Simulation summary

Calculations on Sc2TaNbO8 [P2] with PBEsol0 (remark: doubtful: it includes the strain energy of another functional's geometry) yield an energy of mixing from ScNbO4 and ScTaO4 in the P2/c structure of -0.173 meV/atom.